compound & case & functional & net unpaired spin inside the atomic Voronoi polyhedron [electrons] \\
\hline
diamond cubic silicon & Os interstitial, charge -1, spin 1/2, about D2d symmetry, nucleus: Si with 4 Si at 2.35 to 2.36 Å, 5.95 Å from the atom with the most spin, mean of 4 alike & HSE06 & -0.002 \\